First-principles data

When CaNi2F6 (space group C2/m) is calculated with BLYP, the magnetic moment is 0.44 μB/atom.